DFT results

Compound & Space group & Functional & Result \\
\hline
BaSrInWO6 & C2/c & r²SCAN+U & hull distance 41 meV/atom; ρ 7.45 g/cm³ \\
HfMnPt6 & P4/mmm & r²SCAN & ΔE_f -0.84 eV atom⁻¹ \\
Hf7B6CN2 & Cmmm & r²SCAN & DOS at E_F with SOC 0.26 per eV per atom; cohesive energy E_c including the spin-orbit interaction 7.23 eV atom⁻¹ \\
Zr3Zn4In2 & C2/m & r²SCAN & reflectance at a wavelength of 450 nm 41 %; reflectance at a wavelength of 550 nm 46 %; reflectance at a wavelength of 633 nm 50 %; reflectance at a wavelength of 650 nm 50 % \\
Ca2TiNbN4 & P2/m & r²SCAN & average Bader volume of Ca 11.1 Å^3; average Bader volume of Ti 8.0 Å^3; average Bader volume of Nb 10.4 Å^3; average Bader volume of N 13.5 Å^3 \\
Ti4CuAuN2 & P-6m2 & r²SCAN & average volume per atom 12.9 Å3/atom \\
ZnV4S8 & F-43m & r²SCAN & second-order elastic constant C11 125 GPa; second-order elastic constant C12 52.6 GPa; second-order elastic constant C44 54.6 GPa \\
Fe3Rh4Al & Pmmm & r²SCAN & main component V_zz of the EFG tensor at Al 0.38 ×10²¹ V/m²; EFG asymmetry parameter η at the Al site 0.35; magnitude of e²qQ/h at the Al site 1.35 MHz; highest nuclear quadrupole resonance frequency of aluminum 0.396 MHz \\